SrPbSn<sub>2</sub>O<sub>6</sub> (space group I-42m) (biaxial ε<sub>∥</sub> = +3%, (100) plane) was studied in DFT (LDA), where its average electron effective mass equals 0.45 mₑ.
ilmenite-type zinc metasilicate (space group R-3) (biaxial ε<sub>∥</sub> = +2%, (10-10) plane) was studied in DFT-PBEsol, where its average electron effective mass equals 0.33 mₑ.
Within r²SCAN+D3(BJ), C<sub>18</sub>H<sub>18</sub>Cl<sub>2</sub>N<sub>2</sub>O<sub>2</sub> (space group P-1) (biaxial ε<sub>∥</sub> = -2%, (010) plane) is found to have an average electron effective mass of 3.45 mₑ.
PbMg<sub>2</sub>Se<sub>2</sub>Te (space group P3m1) was studied in DFT (LDA), where its average electron effective mass equals 0.24 mₑ.
wurtzite AlP (space group P63mc) was studied in DFT-PBEsol, where its average electron effective mass equals 0.32 mₑ.
MgTl<sub>2</sub>Se<sub>4</sub> (space group P-42m) was studied in MS-B86bl, where its average electron effective mass equals 0.10 mₑ.
Within DFT (LDA), LiNbS<sub>2</sub> (space group P-6m2) is found to have an average electron effective mass of 0.46 mₑ.
Within rVV10, C<sub>6</sub>H<sub>16</sub>I<sub>2</sub>N<sub>2</sub>Pd (space group C2/c) (at 2 gigapascals) is found to have an average electron effective mass of 1.00 mₑ.
Within rVV10, C4H10Se (space group P1) is found to have an average electron effective mass of 0.93 mₑ.
Ca<sub>2</sub>MgO<sub>3</sub> (space group P-3m1) was studied in DFT (r2SCAN), where its average electron effective mass equals 0.69 mₑ.
Ca<sub>2</sub>ZrO<sub>4</sub> (space group I4/mmm) was studied in DFT-PBEsol (remark: doubtful), where its average electron effective mass equals 0.52 mₑ.
Na<sub>3</sub>BrI<sub>2</sub> (space group Imm2) (using the Ag<sub>3</sub>BrI<sub>2</sub> cell parameters) was studied in DFT-PBEsol, where its average electron effective mass equals 0.32 mₑ.
AgGaSTe (space group Ima2) (at 4.5 gigapascals) was studied in DFT (r2SCAN), where its average electron effective mass equals 0.28 mₑ.
Rb<sub>3</sub>NaAu<sub>2</sub>Bi<sub>2</sub> (space group Pm) was studied in DFT-PBEsol, where its average electron effective mass equals 0.25 mₑ.
BaSr<sub>2</sub>Bi<sub>2</sub>O<sub>6</sub> (space group I4/mmm) was studied in WC, where its average electron effective mass equals 0.55 mₑ.
Within vdW-DF2, Li<sub>2</sub>TlGaSe<sub>4</sub> (space group I-42m) is found to have an average electron effective mass of 0.12 mₑ.
SrBa<sub>2</sub>PbTe<sub>4</sub> (space group P2/m) was studied in DFT-PBEsol (remark: doubtful), where its average electron effective mass equals 0.39 mₑ.
Within DFT (LDA), MgHg2S3 (space group Cc) is found to have an average electron effective mass of 0.10 mₑ.
Within hybrid DFT (HSE06), Cu<sub>2</sub>SiSe<sub>3</sub> (space group Cc) (biaxial ε<sub>∥</sub> = -1.6%, (010) plane) is found to have an average electron effective mass of 0.16 mₑ.
Within HISS, silver gallium sulfide (space group R-3m) ([11-20]–[1-100] shear strain: +1.5%) (remark: doubtful) is found to have an average electron effective mass of 0.32 mₑ.
AlB<sub>4</sub>N<sub>5</sub> (space group I-4m2) ((100)-plane biaxial strain: -1.5%, cell clamped out of plane) was studied in LAK, where its average electron effective mass equals 0.51 mₑ.
magnesium orthotitanate (space group I-42d) was studied in DFT (r2SCAN), where its average electron effective mass equals 3.49 mₑ.
CS2 (space group P42/mnm) (+2.25% biaxial strain in the (001) plane, other dimensions held) was studied in HSE06+D3, where its average electron effective mass equals 1.55 mₑ.
Within DFT (r2SCAN), strontium metaniobate (space group P-31m) (at 7.5 gigapascals) (remark: doubtful) is found to have an average electron effective mass of 1.56 mₑ.
9R-barium germanate was studied in DFT (r2SCAN), where its average electron effective mass equals 0.34 mₑ.
C16H12S2 (space group P21) was studied in SCC-DFTB+LJ (tight binding) (remark: doubtful), where its average electron effective mass equals 8.26 mₑ.
Within mBEEF, TiSnS4 (space group P-4m2) is found to have an average electron effective mass of 0.60 mₑ.
BaSrY<sub>2</sub>O<sub>5</sub> (space group P-1) (100% unlike-species pairs, P-1 ordering) was studied in TM, where its average electron effective mass equals 0.76 mₑ.
Within DFT (r2SCAN), Ti<sub>2</sub>SiGeO<sub>8</sub> (space group Pmma) (using the Sn<sub>2</sub>SiGeO<sub>8</sub> cell parameters) is found to have an average electron effective mass of 0.73 mₑ.
C<sub>6</sub>H<sub>4</sub>ClNO<sub>2</sub> (space group P-1) was studied in DFT (LDA), where its average electron effective mass equals 1.73 mₑ.
Al<sub>7</sub>P<sub>6</sub>Sb (space group Cm) (ε_[010] = +0.75%, uniaxial) was studied in BEEF-vdW, where its average electron effective mass equals 0.35 mₑ.
When unstrained CuGaS2 (I-42d) is measured, the electron mass is 0.13 m_e (phase-shift-difference). chalcopyrite copper gallium sulfide (space group I-42d) (ε_[100] = +1.5%, uniaxial) was studied in DFT (LDA), where its average electron effective mass equals 0.14 mₑ.